r2SCAN meta-GGA run on Heusler Ni2TiGa, (111) surface, top layer Ti, then Ni finished: work function = 2.95 eV
r2SCAN meta-GGA run on trigonal BaCaAu2In2 [P-3m1, no. 164], (10-10) surface, top layer a half-occupied layer of BaCa, then AuIn finished: work function = 2.81 eV